HSE12s predicts that tetragonal Ge1 Mn2 Se4 (space group I-42m, no. 121) has a net spin moment of 0.00 Bohr magnetons per atom.
HSE06 gives tetragonal Al1 Fe2 Ir2 Sn1 Ti2 (space group P-4m2, no. 115) (under uniaxial strain of -2% in the [110] direction) a net spin moment of 0.13 Bohr magnetons per atom.
PBEsol predicts that trigonal Co1 Cu1 Ni1 (space group P3m1, no. 156) (4 GPa) has a net spin moment of 0.69 Bohr magnetons per atom.
LDA gives orthorhombic Co3 Ni2 Pd1 Pt2 (space group Pmmm, no. 47) (under uniaxial strain of +1.2% in the [001] direction) a net spin moment of 1.02 Bohr magnetons per atom.
OFR2 gives cubic Fe15 Pd1 (space group Pm-3m, no. 221) a net spin moment of 2.32 Bohr magnetons per atom.
r2SCAN predicts that cubic Co3 O1 Rh1 (space group Pm-3m, no. 221) has a net spin moment of 1.26 Bohr magnetons per atom.
PBEsol predicts that rhombohedral Fe3 In2 (space group R-3m, no. 166) has a net spin moment of 1.17 Bohr magnetons per atom.
r2SCAN gives tetragonal Ni1 Si2 Ti1 Y2 (space group P-4m2, no. 115) a net spin moment of 0.30 Bohr magnetons per atom.
vdW-DF2 predicts that SrCuFe2F8 (space group Cmmm) has a net spin moment of 0.73 Bohr magnetons per atom.
PBEsol gives trigonal Co4 Cu5 Ni1 (space group P3m1, no. 156) a net spin moment of 0.70 Bohr magnetons per atom.
r2SCAN predicts that orthorhombic Ag1 Co2 Cu4 Pt1 (space group Pmm2, no. 25) has a net spin moment of 0.52 Bohr magnetons per atom.
MS2 predicts that BaOsSbO6 (space group P312) has a net spin moment of 0.33 Bohr magnetons per atom.
r2SCAN predicts that hexagonal Ag1 Fe1 O2 (space group P6_3/mmc, no. 194) (ferromagnetic alignment) has a net spin moment of 1.24 Bohr magnetons per atom.
r2SCAN+rVV10 predicts that L10 NiPt (space group P4/mmm) (+3% shear strain between [001] and [100]) has a net spin moment of 0.63 Bohr magnetons per atom. In experiments on unstrained NiPt (disordered, Fm-3m), the saturation moment per atom is 0.25 μB (disordered, vibrating sample magnetometer).
HISS gives tetragonal Co2 Fe1 Pd2 (space group I4mm, no. 107) a net spin moment of 1.50 Bohr magnetons per atom.
PBEsol+SOC predicts that tetragonal Co1 N2 Sn2 (space group I4/mmm, no. 139) (remark: doubtful) has a net spin moment of 0.32 Bohr magnetons per atom.